PET-OMat-S (machine-learned potential) gives orthorhombic Pb3Ge5 (Pmm2) a VRH shear modulus G of 11.51 GPa, a modulus of elasticity (Hill average) of 31.41 GPa, an isotropic Poisson ratio (VRH) of 0.364, a longitudinal wave speed cL in a polycrystal of 2.847 km s⁻¹, an isotropic aggregate VS of 1.316 km s⁻¹ and a Debye characteristic temperature from elastic data of 140.9 K. PET-OMat-S (machine-learned potential) predicts that RbLi2BaSe4 (I4mm) has a VRH shear modulus G of 13.88 GPa, a modulus of elasticity (Hill average) of 36.08 GPa, a C11 of 63.53 GPa, a C12 of 22.51 GPa, a C13 of 14.84 GPa and a C33 of 44.79 GPa. PET-OMat-S (machine-learned potential) predicts that orthorhombic ordered Sn0.25Ge0.125Si0.625 (Cmm2) has a VRH shear modulus G of 40.99 GPa and a modulus of elasticity (Hill average) of 101.8 GPa. MACE-MPA-0+D3(BJ) (machine-learned potential) predicts that monoclinic NiRuSi2 (P21) has a VRH shear modulus G of 96.38 GPa, a modulus of elasticity (Hill average) of 255.1 GPa, an isotropic Poisson ratio (VRH) of 0.323, a longitudinal wave speed cL in a polycrystal of 6.959 km s⁻¹, an isotropic aggregate VS of 3.556 km s⁻¹ and a Debye characteristic temperature from elastic data of 521.6 K. r²SCAN gives niningerite (magnesium sulphide) a VRH shear modulus G of 57.55 GPa, a modulus of elasticity (Hill average) of 139.2 GPa, a C11 of 151.5 GPa, a C12 of 44.06 GPa and a C44 of 60.27 GPa. MACE-MPA-0 (machine-learned potential) predicts that cubic AlLa3 (Pm-3m) has a VRH shear modulus G of 23.91 GPa, a modulus of elasticity (Hill average) of 58.77 GPa, a C11 of 61.83 GPa, a C12 of 23.33 GPa, a C44 of 27.63 GPa and an isotropic Poisson ratio (VRH) of 0.229. PBE+D3(BJ) gives monoclinic PtHfSe4 (P2/m) a VRH shear modulus G of 22.69 GPa and a modulus of elasticity (Hill average) of 57.01 GPa. PET-MAD-S 1.6 (machine-learned potential) predicts that trigonal TlKBr2 (P-3m1) has a VRH shear modulus G of 7.12 GPa, a modulus of elasticity (Hill average) of 18.66 GPa, a C11 of 21.60 GPa, a C12 of 12.63 GPa, a C13 of 12.69 GPa and a C33 of 29.49 GPa.